Computed values

t-HfO2(001) deposited on TaON(100) by r2SCAN+rVV10 with HSE06 band edges → valence offset (film less substrate) -1.79 eV, conduction offset (film less substrate) 1.44 eV
F-43m BeS(110) on F-43m BAs(110) by DFT-HSE06 → valence offset (film less substrate) -2.51 eV
MgPSe3(0001) deposited on SrCuAs(10-12) by r2SCAN+rVV10 with HSE06 band edges → valence offset (film less substrate) -2.45 eV, conduction offset (film less substrate) 0.03 eV
I-42d CdSiAs2(110) on I-42d AgGaS2(110), fit 2 by DFT-HSE06 (remark: this method missed its lab check) → valence offset (film less substrate) 1.12 eV, conduction offset (film less substrate) 0.31 eV